DFT results

* Si, Bi_Si–Pt_Si complex, in its lowest form at each charge: hybrid DFT (HSE06) (remark: the spin is unsure) P_min (q = 0), lowest principal value of the elastic dipole tensor Pij (P > 0 for expansion) 0.6 eV, intermediate principal elastic dipole component, charge 0 (sign convention: positive = expansive) 7.8 eV, largest principal value of the elastic dipole tensor in charge state 0 (positive for lattice expansion) 17.0 eV